Cl on O's site in Ba2Y(CO3)2F3 in Pbcn (site 8d at 0.09 0.48 0.89, in the growth that favours it most) was studied in r2SCAN with HSE06 band edges (remark: further charges may be stable), where its formation energy with Fermi level in mid gap equals 3.53 eV.